Computed values

We ran RPBE//rev-vdW-DF2 on CH3C(CH2)NH2 adsorbed on Rh(111) (remark: the same calculation in rev-vdW-DF2 missed its lab check) and found that its adsorption energy, with more negative values meaning stronger binding is -0.57 eV and its formation energy w.r.t. CH4(g) + NH3(g) + H2(g) is 3.08 eV.
When monomeric TMA on germanium(100)-(2×1) with one H atom on each dimer atom (molecular adsorption, coverage 0.78 nm⁻²) is calculated with RPA+rSE@PBEsol//r2SCAN+rVV10 (remark: not checked against measurements; counts from the monomer, though the vapour can be largely dimers), the E_ad (negative values indicate attraction to the surface) is -0.60 eV.
We ran RPBE-D3//r2SCAN+rVV10 on SiH3(NMe2) adsorbed on Si(100)-(2×1), with one NH2 and one H on each dimer, and every NH2 on the same side of the row (molecular adsorption, coverage 0.85 nm⁻²) (remark: not checked against measurements) and found that its E_ad (negative values indicate attraction to the surface) is -0.36 eV.
When thiophene adsorbed on amorphous Al2O3 with 7.2 OH per nm² (coverage 0.90 per nm², intact) is calculated with HSE06-D3//r2SCAN+rVV10 (remark: not checked against measurements; one small patch, and a learned potential made the glass; the surface is metastable, as it has a lower form; a bond of the surface opens), the E_ad (negative values indicate attraction to the surface) is -0.89 eV.